First-principles data

formula, symmetry, functional, result
Cd2InBi5, Cm, r2SCAN+rVV10, "band centre from the Fermi level (filled shells, Bi 6s) -10.95 eV; electrons per atom (filled shells, Bi 6p) 3.3; band centre from the Fermi level (filled shells, Bi 6p) -2.78 eV"
Y4MgAg2Zn, R-3m, r²SCAN, bulk modulus 61 GPa
La2Mg4CoRh, Amm2, r²SCAN, elastic constant (C11) 73.9 GPa; elastic constant (C12) 52.4 GPa; elastic constant (C13) 26.6 GPa; elastic constant (C22) 64.0 GPa; elastic constant (C23) 44.1 GPa; elastic constant (C33) 76.7 GPa
monoclinic CaLaFeTaO₆, Pc, r2SCAN+U, elastic constant (C44) 80.7 GPa; elastic constant (C55) 63.8 GPa; elastic constant (C66) 51.9 GPa; elastic constant (C15) 17.4 GPa; elastic constant (C25) -1.6 GPa; elastic constant (C35) 1.6 GPa